crystal, symmetry, system, functional, remark, result
monoclinic intermetallic Zr2VCo2Cu, C2/m, -, HSE06, -, volume 14.4 Å³/atom
trigonal lithium cerium nitride (Li2CeN2), P-3m1, "oxygen dopant on a nitrogen site, 1 in every 12 substituted", r²SCAN, -, net spin moment of the cell 1 μB; largest spin moment on one atom 0.338 μB
BaCaCo5Ge4, Cm, -, PBEsol, -, formation energy -0.33 eV/atom
hexagonal platinum nickel silicide (Pt2Ni12Si7), P-6, "neutral silicon vacancy (site 1 of 3), periodic cell with 42 atoms", r²SCAN, -, density of states within about 0.4 eV of the Fermi level 0.505 states/eV per atom
trigonal magnesium chromium fluoride (MgCrF6), P312, -, r²SCAN, -, largest spin moment on one atom 1.731 μB
MgLa2GeO6, R-3, "K substituting for La, 1 in 6", rev-vdW-DF2, doubtful: it includes the strain energy of another functional's geometry, substitution energy 8.28 eV
laitakarite (Bi4Se3), R-3m, "Cd substituting for Bi (3-fold site), 1 in 16", r²SCAN+rVV10+SOC, doubtful: it includes the strain energy of another functional's geometry, substitution energy 0.78 eV
cubic gold indium chromium sulfide (AuInCr4S8), F-43m, -, r²SCAN-L, -, largest spin moment on one atom 2.949 μB
CuAu-ordered CuInS2, -, "germanium dopant on an indium site, 1 in every 8 substituted", r²SCAN, -, net spin moment of the cell 0.926 μB; largest spin moment on one atom 0.130 μB
tetragonal intermetallic MgY2, P4/mmm, "zirconium dopant on an yttrium site (13-fold site), 1 in every 16 substituted", PBEsol, -, density of states within about 0.4 eV of the Fermi level 1.229 states/eV per atom
rhombohedral Hf2TaS3Se3, R3, "free-standing 2D crystal, 1 layer thick", rVV10, -, density of states within about 0.2 eV of the Fermi level 0.462 states/eV per atom
tetragonal Y2CuZnAs2O2, P-4m2, "neutral zinc vacancy, pure-element reservoirs, 32-atom supercell", PBEsol, -, formation energy 1.70 eV